Ca2Co5B4 (space group Fmmm) by DFT-r2SCAN => DOS at the Fermi level 0.51 per eV per atom
Ba2IrZn (space group Amm2) by DFT-r2SCAN => DOS at the Fermi level 0.62 per eV per atom
ScCu2Zn2Ga2 (space group C2/m) by DFT-r2SCAN => DOS at the Fermi level 0.27 per eV per atom
SrPd4In (space group F-43m) by DFT-r2SCAN => DOS at the Fermi level 0.44 per eV per atom
RuRhCuSi (space group F-43m) by DFT-r2SCAN => DOS at the Fermi level 1.01 per eV per atom
TbGa2 (space group P6/mmm) by DFT-r2SCAN => DOS at the Fermi level 0.36 per eV per atom
Pd3Se4 (space group R-3m) by r2SCAN+rVV10 => DOS at the Fermi level 0.36 per eV per atom
Pd5Cu3 (space group Cmmm) by DFT-r2SCAN => DOS at the Fermi level 0.88 per eV per atom
Ir2ZnIn4 (space group R-3m) by DFT-r2SCAN => DOS at the Fermi level 0.43 per eV per atom
Zr4ZnC2 (space group Cmcm) by DFT-r2SCAN => DOS at the Fermi level 0.46 per eV per atom
Zr4SnS8 (space group R-3m) by DFT-r2SCAN => DOS at the Fermi level 0.40 per eV per atom
MgZr4Zn5 (space group P4/mmm) by DFT-r2SCAN => DOS at the Fermi level 0.36 per eV per atom